Computed values

| compound | symmetry | method | average volume per atom [Å³ per atom] |
|---|---|---|---|
| Rb5HoO4 | Pmmn | r2SCAN+rVV10 | 24.4 |
| TlPbLaSi3O9 | P-1 | r2SCAN | 15.1 |
| Li₃LuAt₆ | C2, no. 5 | r2SCAN+rVV10 | 37.3 |
| Sr₃PbO₄ | Fmm2, no. 42 | r2SCAN | 17.4 |